compound & system & theory & remark & result \\
\hline
interstitial F in the Ru(0001) subsurface & least tightly bound of 6 adsorbed F per cell (10.5 per nm²), incorporated at its most favorable site 2.15 to 4.3 Å into the slab, with the others kept on the surface & rev-vdW-DF2 & - & largest displacement of a host atom (in the cell, from all its F atoms together) 0.60 Å; strain energy of the host lattice (in the cell, from all its F atoms together) 3.24 eV \\
atomic C on the Co/Si-terminated CoSi2(110) surface & 1.2 C atoms/nm², most stable site & rev-vdW-DF2 & - & largest displacement of a host atom 0.35 Å; strain energy of the host lattice 0.43 eV \\
F at a subsurface interstitial site of Si-terminated TaSi$_{2}$(10$\bar{1}$2) & 1.0 F nm⁻², minimum-energy subsurface site no deeper than 2.15 Å & rev-vdW-DF2 & a host atom moved far off its site & largest displacement of a host atom 1.20 Å; strain energy of the host lattice 1.69 eV \\
subsurface interstitial O under the Ni-terminated δ-Ni2Si(100) surface & axes b < a < c, the most weakly bound atom of an adsorbed layer of 5.7 O atoms/nm² (3 per cell), with the others left on the surface, most stable site 2.15 to 4.3 Å deep & rev-vdW-DF2 & - & largest displacement of a host atom (in the cell, from all its O atoms together) 0.54 Å; strain energy of the host lattice (in the cell, from all its O atoms together) 2.23 eV \\
subsurface interstitial O under the Al-terminated Al3Ta(110) surface & 1.4 O atoms/nm², most stable site up to 2.15 Å deep & rev-vdW-DF2 & - & largest displacement of a host atom 0.18 Å; strain energy of the host lattice 0.57 eV \\
atomic O on the Si-terminated C54-TiSi2(111) surface & axes a < b < c, the most weakly bound atom of an adsorbed layer of 4.4 O atoms/nm² (3 per cell), with the others left on the surface, most stable site & rev-vdW-DF2 & the clean surface is partly reconstructed & largest displacement of a host atom (in the cell, from all its O atoms together) 1.15 Å; strain energy of the host lattice (in the cell, from all its O atoms together) 1.80 eV \\
TS geometry for migration of atomic carbon into the Al$_{3}$Sc(111) surface terminated by both Al and Sc & C at 1.1 at./nm², between its strongest binding sites 0 to 2.15 Å and 2.15 to 4.3 Å under the surface & rev-vdW-DF2 & - & largest displacement of a host atom 0.57 Å; strain energy of the host lattice 0.87 eV \\
interstitial C in the Rh(111) subsurface & 1.8 C nm⁻², minimum-energy subsurface site no deeper than 2.15 Å & rev-vdW-DF2 & - & largest displacement of a host atom 0.21 Å; strain energy of the host lattice 0.67 eV \\
Cl(ads) on the Pt (111) facet & 2.1 Cl/nm², most stable site & rev-vdW-DF2 & - & largest displacement of a host atom 0.09 Å; strain energy of the host lattice 0.15 eV \\
atomic Cl on the Mo(110) surface & 1.8 Cl atoms/nm², most stable site & rev-vdW-DF2 & - & largest displacement of a host atom 0.08 Å; strain energy of the host lattice 0.10 eV \\
atomic F on the Ni/Si-terminated NiSi(111) surface & axes b < a < c, 1.3 F atoms/nm², most stable site & rev-vdW-DF2 & - & largest displacement of a host atom 0.07 Å; strain energy of the host lattice 0.05 eV \\
subsurface interstitial B under the Co/Si-terminated CoSi(100) surface & 1.3 B atoms/nm², most stable site 2.15 to 4.3 Å deep & rev-vdW-DF2 & metastable, as a structure with a displaced host atom lies lower & largest displacement of a host atom 0.38 Å; strain energy of the host lattice 1.65 eV \\
interstitial H in the W(110) subsurface & H adlayer at 15.8 at./nm² (9 at./cell), most weakly held atom buried at its energetically preferred site no more than 2.15 Å down, rest of the layer still on the surface & rev-vdW-DF2 & metastable, as a structure with another adatom moved lies lower & largest displacement of a host atom (in the cell, from all its H atoms together) 0.27 Å; strain energy of the host lattice (in the cell, from all its H atoms together) 0.63 eV \\
H* on Si-terminated NiSi$_{2}$(111) & 2.0 H/nm², most stable site & rev-vdW-DF2 & - & largest displacement of a host atom 0.04 Å; strain energy of the host lattice 0.04 eV \\
subsurface chlorine occupying an interstitial position in Al-terminated theta-CuAl$_{2}$(001) & 1.4 Cl nm⁻², minimum-energy subsurface site no deeper than 2.15 Å & rev-vdW-DF2 & - & largest displacement of a host atom 0.97 Å; strain energy of the host lattice 1.86 eV \\
atomic O on the Al-terminated γ-TiAl(110) surface & indices of the four-atom cell, 1.5 O atoms/nm², most stable site & rev-vdW-DF2 & - & largest displacement of a host atom 0.13 Å; strain energy of the host lattice 0.16 eV \\
atomic hydrogen incorporated interstitially in tetragonal MoSi$_{2}$ just below its Si-terminated (112) facet & 1.2 H nm⁻², minimum-energy subsurface site no deeper than 2.15 Å & rev-vdW-DF2 & - & largest displacement of a host atom 0.52 Å; strain energy of the host lattice 0.46 eV \\
interstitial F in the Al(111) subsurface & 2.0 F nm⁻², minimum-energy subsurface site no deeper than 2.15 Å & rev-vdW-DF2 & - & largest displacement of a host atom 0.60 Å; strain energy of the host lattice 0.60 eV \\
H(ads) on the Nb (110) facet & 1.6 H/nm², most stable site & rev-vdW-DF2 & - & largest displacement of a host atom 0.05 Å; strain energy of the host lattice 0.03 eV \\
subsurface interstitial B under the Ru/Si-terminated CsCl-type RuSi(110) surface & 1.4 B atoms/nm², most stable site 2.15 to 4.3 Å deep & rev-vdW-DF2 & - & largest displacement of a host atom 0.51 Å; strain energy of the host lattice 1.62 eV \\
Cl(ads) on the (Al,Rh)-terminated (110) face of RhAl & 1.3 Cl/nm², most stable site & rev-vdW-DF2 & - & largest displacement of a host atom 0.10 Å; strain energy of the host lattice 0.13 eV \\
the transition state for diffusion of H into the Cu(111) surface & the most weakly bound atom of an adsorbed layer of 9.9 H atoms/nm² (5 per cell), with the others left on the surface, between its most stable site on the surface and that up to 2.15 Å deep & rev-vdW-DF2 & the saddle leads to a state with another adatom moved & largest displacement of a host atom (in the cell, from all its H atoms together) 0.29 Å; strain energy of the host lattice (in the cell, from all its H atoms together) 0.40 eV \\
C at a subsurface interstitial site of Al-terminated RuAl(100) & most stable subsurface site at depths of 2.15 to 4.3 Å, 1.4 C per nm² & rev-vdW-DF2 & - & largest displacement of a host atom 0.49 Å; strain energy of the host lattice 1.35 eV \\
interstitial B in the Ir(111) subsurface & 1.7 B nm⁻², minimum-energy subsurface site no deeper than 2.15 Å & rev-vdW-DF2 & - & largest displacement of a host atom 0.28 Å \\
interstitial S atom in the subsurface layers of the Al/Ni-terminated NiAl(110) slab & most stable subsurface site at depths of 2.15 to 4.3 Å, 1.4 S per nm² & rev-vdW-DF2 & a whole plane shifted sideways, so it may depend on the slab's size; metastable, as a structure with a displaced host atom lies lower & largest displacement of a host atom 1.26 Å; strain energy of the host lattice 3.53 eV \\
atomic F on the Al/Ir-terminated IrAl(110) surface & the most weakly bound atom of an adsorbed layer of 9.8 F atoms/nm² (5 per cell), with the others left on the surface, most stable site & rev-vdW-DF2 & the layer reconstructs the surface, and other reconstructions may be lower & largest displacement of a host atom (in the cell, from all its F atoms together) 1.38 Å; strain energy of the host lattice (in the cell, from all its F atoms together) 2.62 eV \\